Calculated properties

Calculations on Hg8Se3STe4 (space group C2) with hybrid DFT (HSE06) yield a calculated bandgap energy of 0.0 eV.